amorphous SiO2 with 4.1 OH per nm², tetraisopropoxohafnium adsorbed on a full inhibitor layer of (dimethylamino)trimethylsilane (bound by SiMe3(NMe2) + H* → SiC3H9* + C2H7N; 2.8 per nm²), less one molecule per cell,, 1.45 nm² cell
functional: transition-state theory on HSE06-D3(BJ)//r²SCAN+rVV10
remark: not checked against measurements; crowded by its periodic images; one patch of a glass that a learned potential made; the slab has a lower form; with estimated vibrations
Arrhenius activation energy Ea,des for desorption of the intact molecule, T = 250 °C: 0.84 eV
decadic logarithm of the molecular desorption rate constant in s⁻¹ at 150 °C: 9.8
decadic logarithm of the molecular desorption rate constant in s⁻¹ at 250 °C: 11.7
decadic logarithm of the molecular desorption rate constant in s⁻¹ at 350 °C: 13.0

β-Si3N4(0001) with 6.0 OH and 6.0 NH per nm², MoO2Cl2 adsorbed on a full inhibitor layer of (dimethylamino)trimethylsilane (bound by SiMe3(NMe2) + H* → SiC3H9* + C2H7N; 2.0 per nm²), less one molecule per cell,, 1.50 nm² cell
functional: transition-state theory on r²SCAN+rVV10
remark: not checked against measurements; the slab has a lower form; with estimated vibrations
Arrhenius activation energy Ea,des for desorption of the intact molecule, T = 400 °C: 0.76 eV
log10 of the frequency factor for molecular desorption in s⁻¹ at 400 °C: 17.0
decadic logarithm of the molecular desorption rate constant in s⁻¹ at 250 °C: 9.7
decadic logarithm of the molecular desorption rate constant in s⁻¹ at 400 °C: 11.3
decadic logarithm of the molecular desorption rate constant in s⁻¹ at 550 °C: 12.3

non-crystalline HfO2 with 6.7 surface OH groups per square nanometer, bis(ethylcyclopentadienyl)ruthenium adsorbed on a full inhibitor layer of acetylacetone (enol) (bound by Hacac + OH* → C5H7O2* + H2O; 3.3 per nm²), less one molecule per cell,, 1.19 nm² cell
functional: transition-state theory on r²SCAN+rVV10
remark: not checked against measurements; crowded by its periodic images; one patch of a glass that a learned potential made; with estimated vibrations
Arrhenius activation energy Ea,des for desorption of the intact molecule, T = 250 °C: 0.69 eV
log10 of the frequency factor for molecular desorption in s⁻¹ at 250 °C: 18.2
decadic logarithm of the molecular desorption rate constant in s⁻¹ at 150 °C: 10.0
decadic logarithm of the molecular desorption rate constant in s⁻¹ at 250 °C: 11.6
decadic logarithm of the molecular desorption rate constant in s⁻¹ at 350 °C: 12.7

W(110) (clean surface), MoF6 adsorbed on a full inhibitor layer of acetylacetone (enol) (bound by Hacac → C5H7O2* + ½ H2; 2.7 per nm²), 1.48 nm² cell
functional: transition-state theory on r²SCAN+rVV10
remark: not checked against measurements; each molecule is taken to wait as the bound ion; it binds more strongly between the inhibitors; the adsorbed precursor is ionized, so this holds only at about one per cell; with estimated vibrations
Arrhenius activation energy Ea,des for desorption of the intact molecule, T = 400 °C: 1.28 eV
log10 of the frequency factor for molecular desorption in s⁻¹ at 400 °C: 15.3
decadic logarithm of the molecular desorption rate constant in s⁻¹ at 250 °C: 3.0
decadic logarithm of the molecular desorption rate constant in s⁻¹ at 400 °C: 5.7
decadic logarithm of the molecular desorption rate constant in s⁻¹ at 550 °C: 7.5

amorphous Al2O3 with 7.2 OH per nm², dicarbonyl(methylcyclopentadienyl)(nitrosyl)molybdenum adsorbed, 1.11 nm² cell
functional: transition-state theory on r²SCAN+rVV10
remark: not checked against measurements; one patch of a glass that a learned potential made; the slab has a lower form
Arrhenius activation energy Ea,des for desorption of the intact molecule, T = 250 °C: 0.99 eV
log10 of the frequency factor for molecular desorption in s⁻¹ at 250 °C: 18.5
decadic logarithm of the molecular desorption rate constant in s⁻¹ at 150 °C: 6.7
decadic logarithm of the molecular desorption rate constant in s⁻¹ at 250 °C: 8.9
decadic logarithm of the molecular desorption rate constant in s⁻¹ at 350 °C: 10.4
decadic logarithm of the molecular desorption rate constant in s⁻¹ at 450 °C: 11.5

bare Ru(0001), pentakis(dimethylamido)tantalum adsorbed on a full inhibitor layer of acetylacetone (enol) (bound by Hacac → C5H7O2* + ½ H2; 2.5 per nm²), 1.57 nm² cell
functional: transition-state theory on optB88-vdW//r²SCAN+rVV10
remark: not checked against measurements; with estimated vibrations
Arrhenius activation energy Ea,des for desorption of the intact molecule, T = 250 °C: 1.19 eV
decadic logarithm of the molecular desorption rate constant in s⁻¹ at 150 °C: 5.5
decadic logarithm of the molecular desorption rate constant in s⁻¹ at 250 °C: 8.2
decadic logarithm of the molecular desorption rate constant in s⁻¹ at 350 °C: 10.0

Mo(110) (clean surface), MoCl5 adsorbed on a full inhibitor layer of trimethoxy(phenyl)silane (bound by SiPh(OMe)3 → SiC9H13O3* + ½ H2; 1.3 per nm²), less one molecule per cell,, 1.54 nm² cell
functional: transition-state theory on rev-vdW-DF2//r²SCAN+rVV10
remark: not checked against measurements; a better pose may have been missed; the adsorbed precursor is ionized, so this holds only at about one per cell; with estimated vibrations
Arrhenius activation energy Ea,des for desorption of the intact molecule, T = 400 °C: 0.85 eV
decadic logarithm of the molecular desorption rate constant in s⁻¹ at 250 °C: 8.6
decadic logarithm of the molecular desorption rate constant in s⁻¹ at 400 °C: 10.5
decadic logarithm of the molecular desorption rate constant in s⁻¹ at 550 °C: 11.6